## bond scission of adsorbed CH2NCCH that gives CHCNCH* and H* on ruthenium (10-11)
optB88-vdW//rev-vdW-DF2 results
remark: the same calculation in rev-vdW-DF2 missed its lab check
activation energy (Ea) relative to the adsorbed reactant state: 0.77 eV
transition-state energy referenced to the vapor-phase reactant: -3.60 eV

## RuH(PF3)(a) → Ru(PF3)(a) + H(a) on the (110) face of CsCl-prototype RuSi terminated by both Ru and Si
rev-vdW-DF2 results
remark: this method puts whole depositions too far uphill
reaction energy at infinite separation of the adsorbed species: 0.50 eV

## M-phase (P21/c) ZrO2 (001) film with 12 layers of metal ions and vacuum on both sides, without adsorbed species
PBEsol on r²SCAN+rVV10 geometries results
remark: not checked against measurements
surface energy σ (mean of both faces): 1.6 J m-2
E_rel (reference: bulk monoclinic P21/c): 216.4 meV per cation
absolute vacuum-level difference between the two surfaces: 0.00 eV

## pristine Cu(111), reaction C4H10O3P* + H2O → BuPO3H2 + OH* at a full inhibitor layer of butylphosphonic acid (bound by BuPO3H2 → PC4H10O3* + ½ H2; 5.4 per nm²), supercell area of 1.48 nm²
optB88-vdW//r²SCAN+rVV10 results
remark: r2SCAN+rVV10 missed its lab check on layers' densities and losses; includes a rearrangement of the surface; other bonds change too
activation energy from the adsorbed state: 0.68 eV

## ordered In0.75Al0.25As in #215, Fe dopant on an In site, chemically ordered alloy
HSE06 results
remark: this method missed its lab check on levels
emission bandwidth at 300 K for electron capture by a center of charge 0: 0.20 eV

## NH3-aided attack of water that breaks the Ge–Ge bond of the Ge cluster model GeH2(GeH3)-GeH3 in the aqueous phase, microsolvated by 3 additional H2O, c(etchant) = 1 mol/L, direct path without an adduct
B3LYP-D4/C-PCM results
remark: this method missed its lab check; ωB97M-V's barriers for Ge and SiGe are far above those from measured etch rates
free energy rise between the two structures that determine the ωB97M-V barrier (25 °C): 137.5 kJ mol⁻¹

## β-Si3N4 in #176, pair made of a C dopant on a Si site and a C dopant on a N site, charge 0, Cs symmetry, local vibrational mode: the 2nd highest of 3, mainly a stretch of N-C, in a phonon gap
r2SCAN results
remark: its lab check passed, but had no case like this; may lie within the host's longitudinal optical band
harmonic frequency: 766 1/cm
ω_harm (both defect ¹²C → ¹³C): 759 1/cm
harmonic wavenumber after ¹⁴N → ¹⁵N isotope substitution at an N site 1.55 Å from the defect C atom: 756 1/cm

## gas-phase addition pathway from RuO4 + SiH4 to RuO2(SiH3O)(OH)
r²SCAN-D4//ωB97X-D3(BJ) results
remark: not checked against measurements
Δ‡H at 298 K (singlet PES, referenced to separated reactants): 21.2 kJ mol⁻¹

## P21/c ZrO2 with 3.12% of the cations replaced by Ba, charge-balanced by O vacancies at 1.56% site concentration, on a (001) polar-phase template at +3% epitaxial strain, in its own energetically favored orientation, one Zr31BaO63 quasirandom configuration
r2SCAN results
remark: not checked against measurements
short lattice constant of the pseudocubic cell: 5.141 Å
median of the three pseudocubic lattice parameters: 5.227 Å
max(apc, bpc, cpc): 5.467 Å

## Ga–Sb pair (neutral atoms, isolated), lowest electronic state found, relative to the separated-atom limit
scalar-relativistic LDA results
remark: not checked against measurements
V(r = 0.7 Å): 744.9 eV
V(r = 0.8 Å): 454.6 eV
V(r = 0.9 Å): 275.9 eV
V(r = 1 Å): 167.7 eV
V(r = 1.1 Å): 103.3 eV
V(r = 1.2 Å): 64.62 eV

## AlMe3 adsorbed on Si(100)-(2×1), with one Cl on each dimer atom, coverage 0.85 per nm², intact
RPA+rSE@PBEsol//r²SCAN+rVV10 results
remark: not checked against measurements; counts from the monomer, though the vapour can be largely dimers; at best metastable, as a reacted form is lower in r2SCAN+rVV10
adsorption energy, negative when adsorption is favourable: -0.38 eV

## thermal ALD process for NbSi2 with NbI5 as the first precursor and Si3H8 as the second reactant on Si-terminated NbSi2(10-12), doses: 10 Pa for 2 s then 100 Pa for 10 s, with 5 s purges
a mean-field microkinetic model on r²SCAN+rVV10//rev-vdW-DF2 (worse than guessing on published processes) results
remark: this model missed its lab check; saturation is unsure, as dense layers rebuild the surface; etching; that may be false, as this functional puts deposition too far uphill; the amount may depend on the film's assumed reach
net number of Nb atoms deposited per unit area per cycle at 200 °C: -5.0 atoms/nm²
net number of Si atoms deposited per unit area per cycle at 200 °C: -10 atoms/nm²
net number of Nb atoms deposited per unit area per cycle at 300 °C: -5.0 atoms/nm²
net number of Si atoms deposited per unit area per cycle at 300 °C: -10 atoms/nm²
net number of Nb atoms deposited per unit area per cycle at 400 °C: -5.0 atoms/nm²
net number of Si atoms deposited per unit area per cycle at 400 °C: -10 atoms/nm²